low-density amorphous InGaZnO<sub>4</sub> (5.24 g/cm³), O atom (bonded to 1 In, 1 Ga and 2 Zn at 1.87 to 2.09 Å), melt-quench model no. 6, without defects | HSE06 on r2SCAN geometries (remark: such values missed their lab check; a learned potential made the glass) | quadrupole coupling C_Q of ¹⁷O 3.41 MHz
amorphous In-Ga oxide (In:Ga = 2:1), O atom (bonded to 2 In and 1 Ga; 3.06 Å from the defect) at an O vacancy (charge +2; the missing O was bonded to 2 In and 2 Ga; nearest metals Ga at 2.2 Å, In at 2.6 Å, In at 2.7 Å, Ga at 2.7 Å and Ga at 3.4 Å) | HSE06 on r2SCAN geometries (remark: such values missed their lab check; a learned potential made the glass) | quadrupole coupling C_Q of ¹⁷O 4.71 MHz